When a Si dangling bond (backed by three C) near the interface of SiO2 on 4H-SiC(1-100) (0.3 Å into the 4H-SiC from interface 1) is calculated with HSE06 (remark: one site in one model; this method failed its lab check), the (0/-1) charge transition level above the VBM of amorphous SiO$_2$ is 5.10 eV and the thermodynamic transition level (0/-1), energy below the conduction band minimum of amorphous SiO$_2$ is 2.37 eV.